{"compound": "hydroxylated (-111) face of monoclinic-phase HfO2 bearing 2.3 terminal and 2.3 bridging OH groups per square nanometer", "system": "Hf atom (in C6H17HfN2O; bonded to 2 N and O, and to 2 O of the surface) of the adsorbed product of the step O-Hf(NEtMe)3* + H2O → O-Hf(NEtMe)2(OH)* + HNEtMe (earlier: Hf(NEtMe)4 binds at O-H and loses NEtMe as HNEtMe), coverage 0.76 per nm²", "method": "HSE06 ΔSCF on r²SCAN+rVV10 geometries", "remark": "not checked against measurements; the product may have lower forms; less sure for a transition metal in a compound", "core-level Hf 4f7/2 binding-energy shift (relative to Hf bonded to 4 N in gaseous Hf(NEtMe)4) [eV]": 0.67}